formula & system & functional & remark & result \\
\hline
monoclinic HfO$_2$(001) slab supported on non-crystalline SiO$_2$ & Si atom (bonded to 3 O at 1.64 to 1.69 Å and 1 N at 1.67 Å; bonded to the added N; 0.6 Å into the amorphous SiO2 from the interface) at an O vacancy with added N (charge -1; 0.3 Å into the monoclinic HfO2 from the interface) in a stack & HSE06 ΔSCF & atoms' shifts narrowly missed their lab check; one small model of the interface; the frozen core made Si's shifts 12% too large in test molecules & Si 2p core-level shift (CLS) referenced to the same atom in the defect-free cell -1.25 eV \\
SiO$_2$ on silicon(001) strained 1.5% in biaxial tension & Si atom (bonded to 3 Si at 2.35 to 2.52 Å; 2.1 Å from the defect's centre; 8.6 Å into the Si from the interface) at a Si vacancy (charge 0; 7.6 Å into the Si from the interface) in a stack & r2SCAN ΔSCF on HSE06 geometries & atoms' shifts narrowly missed their lab check; one small model of the interface; the frozen core made Si's shifts 12% too large in test molecules & ΔE$_B$(Si 2p) referenced to the mean E$_B$ inside the Si without the defect 0.13 eV \\
slab of Al$_{0.25}$Ga$_{0.75}$N with Si$_3$N$_4$-covered polar faces & Si atom (bonded to 3 N at 1.70 to 1.77 Å and 1 Se at 2.30 Å; bonded to the added Se; 2.1 Å into the amorphous Si3N4 from the interface at the metal face (0001) of Al0.25Ga0.75N) at an N dangling bond (backed by two Si and one Al) with Se in place of the N (charge +2; 1.4 Å into the amorphous Si3N4 from the interface at the metal face (0001) of Al0.25Ga0.75N) in a stack & PBEsol ΔSCF on HSE06 geometries & atoms' shifts narrowly missed their lab check; one small model of the interface; includes a wider rearrangement of the stack; its carriers may lie in a trap of the stack's own; a bond of the stack has broken; the frozen core made Si's shifts 12% too large in test molecules & Si 2p core-electron binding energy shift (ΔCEBE), zeroed at the interior average of the amorphous Si$_3$N$_4$ film without the defect 0.42 eV; Si 2p initial-state shift with respect to the average binding energy in the interior of the amorphous Si$_3$N$_4$ without the defect 0.70 eV; core-hole relaxation contribution to the Si 2p chemical shift vs. the defect-free a-Si$_3$N$_4$ interior average -0.28 eV \\
(001)Si/Si$_4$O$_5$N$_2$ structure & Si atom (bonded to 3 Si at 2.37 to 2.45 Å; 3.2 Å from the defect's centre; 0.8 Å into the Si from the interface) at an O vacancy with added F (charge -1; 2.1 Å into the amorphous Si4O5N2 from the interface) in a stack & PBEsol ΔSCF on HSE06 geometries & atoms' shifts narrowly missed their lab check; one small model of the interface; the frozen core made Si's shifts 12% too large in test molecules & ΔE$_B$(Si 2p) referenced to the mean E$_B$ inside the Si without the defect -1.12 eV; ΔE$_{init}$(Si 2p) relative to the mean binding energy inside the defect-free Si -1.05 eV; final-state contribution to the Si 2p core-level shift relative to the mean line inside defect-free Si -0.07 eV \\
slab of Al$_{0.25}$Ga$_{0.75}$N with SiO$_2$-covered polar faces & added Si atom (bonded to 3 N at 1.89 to 1.95 Å; 0.5 Å into the Al0.25Ga0.75N from the interface at the metal face (0001) of Al0.25Ga0.75N) at a Ga dangling bond (backed by three N) with Si in place of the Ga (charge 0; 0.5 Å into the Al0.25Ga0.75N from the interface at the metal face (0001) of Al0.25Ga0.75N) in a stack & r2SCAN ΔSCF on HSE06 geometries & atoms' shifts narrowly missed their lab check; one small model of the interface; the frozen core made Si's shifts 12% too large in test molecules; includes this model's interface dipole & Si 2p core-electron binding energy shift (ΔCEBE), zeroed at the interior average of the amorphous SiO$_2$ film without the defect -2.57 eV \\
pseudomorphic Si0.5Ge0.5 on Si(001) & Si atom (bonded to 3 Si at 2.35 to 2.39 Å; 2.1 Å from the defect's centre; 0.7 Å into the Si0.5Ge0.5 from the interface) at a Si vacancy (charge -1; spin moment 1 μB; 2.1 Å into the Si0.5Ge0.5 from the interface) in a stack & HSE06 ΔSCF & atoms' shifts narrowly missed their lab check; one small model of the interface; the mean of any spin-split line; includes a move of the unpaired electrons, which photoemission may not show; the frozen core made Si's shifts 12% too large in test molecules & Si 2p binding energy shift referenced to the average in the interior of defect-free Si$_{0.5}$Ge$_{0.5}$ -0.85 eV \\
SiO$_2$ on (11$\bar{2}$0) 4H-SiC & Si atom (bonded to 2 O at 1.62 Å and 2 C at 1.78 to 1.91 Å; 2.6 Å from the defect's centre; 0.2 Å into the amorphous SiO2 from the interface) at Si on C's site (charge 0; 2.0 Å into the 4H-SiC from the interface) in a stack & r2SCAN ΔSCF on HSE06 geometries & atoms' shifts narrowly missed their lab check; one small model of the interface; the frozen core made Si's shifts 12% too large in test molecules; includes this model's interface dipole & E$_B$(Si 2p) − ⟨E$_B$⟩(Si 2p inside defect-free 4H-SiC) 0.74 eV \\
o-Hf$_{0.5}$Zr$_{0.5}$O$_2$(100) on a-SiO$_2$ & Si atom (bonded to 3 O at 1.63 to 1.65 Å and 1 Si at 2.39 Å; 1.4 Å from the defect's centre; 4.1 Å into the amorphous SiO2 from the interface) at an O vacancy (charge 0; 3.0 Å into the amorphous SiO2 from the interface) in a stack & HSE06 ΔSCF & atoms' shifts narrowly missed their lab check; one small model of the interface; the alloy is an ordered stand-in; the frozen core made Si's shifts 12% too large in test molecules & Si 2p core-electron binding energy shift (ΔCEBE), zeroed at the interior average of the amorphous SiO$_2$ film without the defect -0.74 eV \\
(001)Si/HfO$_2$ structure & Si atom (bonded to 1 O at 1.64 Å and 3 Si at 2.33 to 2.42 Å; bonded to the added O; 0.7 Å into the Si from the interface) at a Si dangling bond (backed by three Si) with added OH (charge 0; 0.5 Å into the amorphous HfO2 from the interface) in a stack & HSE06 ΔSCF & atoms' shifts narrowly missed their lab check; one small model of the interface; the frozen core made Si's shifts 12% too large in test molecules & Si 2p core-level shift (CLS) referenced to the same atom in the defect-free cell 0.58 eV \\
amorphous Al$_2$O$_3$/amorphous SiO$_2$ heterostructure & Si atom (bonded to 4 O at 1.59 to 1.64 Å; bonded to the added O; 1.8 Å into the amorphous SiO2 from the interface) at interstitial O (charge 0; 0.4 Å into the amorphous SiO2 from the interface) in a stack & r2SCAN ΔSCF on HSE06 geometries & atoms' shifts narrowly missed their lab check; one small model of the interface; includes a wider rearrangement of the stack; atoms move off their sites; a lower structure may be missing; the frozen core made Si's shifts 12% too large in test molecules & Si 2p core-level shift (CLS) referenced to the same atom in the defect-free cell 0.32 eV \\